Simulation summary

cation-codoped polar orthorhombic ZrO2 containing Y (6.25% of cation sites) and Ta (6.25% of cation sites), clamped to the polar phase's (001) plane at 0% biaxial strain, in its own lowest orientation, one quasi-random Zr28Y2Ta2O64 cell | LDA (remark: not checked against measurements) | energy above the polar Pca2_1 film 0.0 meV per formula unit
orthorhombic antipolar Hf0.5Zr0.5O2 (space group No. 61, Pbca) containing silicon on 6.25% of its cation sites, clamped to the polar phase's (111) plane at -1% biaxial strain, in its own lowest orientation, one quasi-random Hf15Zr15Si2O64 cell | r2SCAN (remark: not checked against measurements) | energy above the polar Pca2_1 film 19.5 meV per formula unit
polar orthorhombic (Pca21) ZrO2 with Sc on 6.25% of the cation sites and compensating vacancies on 1.56% of the O sites, clamped to the polar phase's (001) plane at -1% biaxial strain, in its own lowest orientation, one quasi-random Zr30Sc2O63 cell | HSE06 on r2SCAN+rVV10 geometries (remark: not checked against measurements) | energy above the polar Pca2_1 film 0.0 meV per formula unit
HfO2 with the antipolar Pbca structure, clamped to the polar phase's (001) plane at -1% biaxial strain, in its own lowest orientation | r2SCAN (remark: not checked against measurements) | energy above the polar Pca2_1 film -22.4 meV per formula unit
HfO2 (Pca2₁) doped with Si at 6.25% of the cation sublattice, clamped to the polar phase's (111) plane at -1% biaxial strain, in its own lowest orientation, one quasi-random Hf30Si2O64 cell | r2SCAN+rVV10 (remark: not checked against measurements) | energy above the polar Pca2_1 film 0.0 meV per formula unit
t-ZrO2:Al (P42/nmc) with 6.25% Al on the cation sublattice and 1.56% charge-compensating V_O on the O sublattice, clamped to the polar phase's (001) plane at -3% biaxial strain, in its own lowest orientation, one quasi-random Zr30Al2O63 cell | LDA (remark: the same calculation in r2SCAN+rVV10 missed its lab check) | energy above the polar Pca2_1 film -49.7 meV per formula unit
tetragonal (P42/nmc) Hf0.5Zr0.5O2 with Mg on 3.12% of the cation sites and compensating vacancies on 1.56% of the O sites, clamped to the polar phase's (001) plane at 0% biaxial strain, in its own lowest orientation, one quasi-random Zr16Hf15MgO63 cell | r2SCAN (remark: the same calculation in r2SCAN+rVV10 missed its lab check) | energy above the polar Pca2_1 film 45.4 meV per formula unit
vacancy-compensated La-doped Pca2₁ Hf0.5Zr0.5O2, La on 6.25% of cation sites and vacancies on 1.56% of O sites, clamped to the polar phase's (111) plane at +3% biaxial strain, in its own lowest orientation, one quasi-random Hf15Zr15La2O63 cell | HSE06 on r2SCAN+rVV10 geometries (remark: not checked against measurements) | energy above the polar Pca2_1 film 0.0 meV per formula unit
monoclinic P21/c HfO2 doped with 6.25% Ti on the cation sites, clamped to the polar phase's (111) plane at +2% biaxial strain, in its own lowest orientation, one quasi-random Hf30Ti2O64 cell | PBEsol (remark: not checked against measurements) | energy above the polar Pca2_1 film -21.4 meV per formula unit
calcium-doped Hf0.5Zr0.5O2, monoclinic P21/c polymorph, 3.12% cation-site substitution, 1.56% of O sites vacant as compensation, clamped to the polar phase's (001) plane at -1% biaxial strain, in its own lowest orientation, one quasi-random Zr16Hf15CaO63 cell | r2SCAN+rVV10 (remark: not checked against measurements) | energy above the polar Pca2_1 film -22.7 meV per formula unit
magnesium-doped HfO2, monoclinic P21/c polymorph, 3.12% cation-site substitution, 1.56% of O sites vacant as compensation, clamped to the polar phase's (001) plane at +3% biaxial strain, in its own lowest orientation, one quasi-random Hf31MgO63 cell | HSE06 on r2SCAN+rVV10 geometries (remark: not checked against measurements) | energy above the polar Pca2_1 film -123.3 meV per formula unit
orthorhombic antipolar HfO2 (space group No. 61, Pbca) containing cerium on 6.25% of its cation sites, clamped to the polar phase's (001) plane at -3% biaxial strain, in its own lowest orientation, one quasi-random Hf30Ce2O64 cell | r2SCAN+rVV10 (remark: not checked against measurements) | energy above the polar Pca2_1 film -90.4 meV per formula unit
monoclinic (P21/c) HfO2 with Ba on 3.12% of the cation sites and compensating vacancies on 1.56% of the O sites, clamped to the polar phase's (111) plane at +2% biaxial strain, in its own lowest orientation, one quasi-random Hf31BaO63 cell | LDA (remark: not checked against measurements) | energy above the polar Pca2_1 film -12.0 meV per formula unit
Hf0.5Zr0.5O2 (Pca2₁) doped with Ce at 6.25% of the cation sublattice, clamped to the polar phase's (001) plane at +1% biaxial strain, in its own lowest orientation, one quasi-random Hf15Zr15Ce2O64 cell | PBEsol (remark: not checked against measurements) | energy above the polar Pca2_1 film -4.2 meV per formula unit
vacancy-compensated Gd-doped Pca2₁ ZrO2, Gd on 6.25% of cation sites and vacancies on 1.56% of O sites, clamped to the polar phase's (001) plane at +3% biaxial strain, in its own lowest orientation, one quasi-random Zr30Gd2O63 cell | LDA (remark: not checked against measurements) | energy above the polar Pca2_1 film -22.7 meV per formula unit
barium-doped ZrO2, monoclinic P21/c polymorph, 3.12% cation-site substitution, 1.56% of O sites vacant as compensation, clamped to the polar phase's (111) plane at +2% biaxial strain, in its own lowest orientation, one quasi-random Zr31BaO63 cell | PBEsol (remark: not checked against measurements) | energy above the polar Pca2_1 film -15.0 meV per formula unit
antipolar orthorhombic (Pbca) HfO2 with Sr on 3.12% of the cation sites and compensating vacancies on 1.56% of the O sites, clamped to the polar phase's (111) plane at +3% biaxial strain, in its own lowest orientation, one quasi-random Hf31SrO63 cell | LDA (remark: not checked against measurements) | energy above the polar Pca2_1 film -2.9 meV per formula unit
monoclinic (P21/c) Hf0.5Zr0.5O2 with Ti on 6.25% of the cation sites, clamped to the polar phase's (111) plane at -1% biaxial strain, in its own lowest orientation, one quasi-random Hf15Zr15Ti2O64 cell | r2SCAN (remark: not checked against measurements; the monoclinic phase is strongly distorted) | energy above the polar Pca2_1 film -4.4 meV per formula unit
antipolar orthorhombic Pbca Hf0.5Zr0.5O2 with an yttrium cation fraction of 6.25% and a compensating oxygen-vacancy concentration of 1.56% of O sites, clamped to the polar phase's (001) plane at -1% biaxial strain, in its own lowest orientation, one quasi-random Hf15Zr15Y2O63 cell | HSE06 on r2SCAN+rVV10 geometries (remark: not checked against measurements) | energy above the polar Pca2_1 film -12.6 meV per formula unit
Hf0.5Zr0.5O2 with the antipolar Pbca structure, clamped to the polar phase's (001) plane at +2% biaxial strain, in its own lowest orientation, one quasi-random Hf16Zr16O64 cell | PBEsol (remark: not checked against measurements) | energy above the polar Pca2_1 film -20.3 meV per formula unit
vacancy-compensated Ca-doped Pca2₁ HfO2, Ca on 3.12% of cation sites and vacancies on 1.56% of O sites, clamped to the polar phase's (111) plane at +1% biaxial strain, in its own lowest orientation, one quasi-random Hf31CaO63 cell | r2SCAN (remark: not checked against measurements) | energy above the polar Pca2_1 film 0.0 meV per formula unit
polar orthorhombic (Pca21) ZrO2 with Y on 6.25% of the cation sites and compensating vacancies on 1.56% of the O sites, clamped to the polar phase's (111) plane at -1% biaxial strain, in its own lowest orientation, one quasi-random Zr30Y2O63 cell | PBEsol (remark: not checked against measurements) | energy above the polar Pca2_1 film -0.2 meV per formula unit
polar orthorhombic ZrO2 (space group Pca2₁), clamped to the polar phase's (111) plane at 0% biaxial strain, in its own lowest orientation | PBEsol (remark: not checked against measurements) | energy above the polar Pca2_1 film 0.0 meV per formula unit
antipolar orthorhombic (Pbca) ZrO2 with Sr on 3.12% of the cation sites and compensating vacancies on 1.56% of the O sites, clamped to the polar phase's (001) plane at +3% biaxial strain, in its own lowest orientation, one quasi-random Zr31SrO63 cell | r2SCAN+rVV10 (remark: not checked against measurements) | energy above the polar Pca2_1 film -31.4 meV per formula unit